crystal; symmetry; case; functional; remark; result
Co3Cu4Al7; P4/mmm; Al-site Zn (site 1 of 4), doped with 14.3% zinc; PBEsol; doubtful; net spin moment of the cell 0.621 μB
TiBr2 (titanium(II) bromide); -; Ti-site vanadium in a sheet, doped with 25% vanadium; PBEsol; doubtful: the cell's symmetry or starting geometry may have kept it from a lower structure; "net spin moment of the cell 3 μB; largest spin moment on one atom 2.173 μB"
Ba3UAgS6; R-3c; Ag-site Zn, 1/4 substitution; PBEsol+SOC; doubtful: the moment doesn't fit the electron count, so bands are partly filled on this k-mesh; "net spin moment of the cell 3.864 μB; largest spin moment on one atom 1.100 μB; largest orbital moment on one atom, in size 1.561 μB"
high-temperature hexagonal barium aluminum oxide; -; Al-site Pb, doped with 8.33% lead; r2SCAN; -; "net spin moment of the cell 1 μB; largest spin moment on one atom 0.196 μB"